crystal & functional & remark & result \\
\hline
MgF2 (100) [P42/mnm] with a BaSi2O5 (100) [Pnma] overlayer & r2SCAN+rVV10 with HSE06 band edges & - & band offset VBM(BaSi2O5) − VBM(MgF2) 4.84 eV; band offset CBM(BaSi2O5) − CBM(MgF2) 1.89 eV \\
CoSi2 (110) [Fm-3m]/GdAlO3 (001) [Pnma] junction & r2SCAN+rVV10 & this method failed a lab check: work of separation & work per unit area to separate the interface into two free surfaces 1.81 J/m2 \\